HSE06 hybrid DFT run on SnGeSe₄ [Pc], neutral Geᵢ, calculated in a cell of 36 atoms finished: theoretical maximum bandgap in the neighbourhood of the Fermi energy = 1.762 eV, theoretical HOMO-LUMO gap = 1.762 eV
r2SCAN meta-GGA run on SrScCuSeTe₂ [Cmcm], neutral Cu_Se, pure-element reservoirs, 36-atom supercell (remark: doubtful: it includes the strain energy of another functional's geometry) finished: defect formation energy = 4.3 eV